AlMg₃ [P6₃/mmc], (10-10) surface; r²SCAN; surface energy γ 0.7 J m⁻²
Sr₃P₂ [I-42d], no spin; r²SCAN; formation energy from the elements -1.3 eV per atom; vs experiment: Sr3P2 (phase not stated): formation enthalpy = -152 kcal/mol (298 K)